{"formula": "amorphous oxide with a metal composition of In:Ga:Zn = 2:1:2", "case": "Zn atom (bonded to 4 O; 3.06 Å from the defect) at an O vacancy (charge 0; the missing O was bonded to 2 In and 2 Zn; nearest metals In at 2.0 Å, In at 2.2 Å, Zn at 2.6 Å, Zn at 3.1 Å and In at 3.7 Å)", "xc": "r2SCAN", "remark": "such values missed their lab check; a learned potential made the glass; it may ionize in a larger cell", "⁶⁷Zn quadrupole coupling C_Q (eQV_zz/h) [MHz]": 25.7, "ηQ": 0.75}
{"formula": "α-quartz SiO2", "xc": "rev-vdW-DF2", "remark": "not checked against measurements", "ΔfG at T = 200 °C, harmonic, referenced to Si(s) + O2(g) at p(O2) = 1 bar [eV per atom]": -2.559, "ΔfG at T = 300 °C, harmonic, referenced to Si(s) + O2(g) at p(O2) = 1 bar [eV per atom]": -2.496, "ΔfG at T = 400 °C, harmonic, referenced to Si(s) + O2(g) at p(O2) = 1 bar [eV per atom]": -2.434}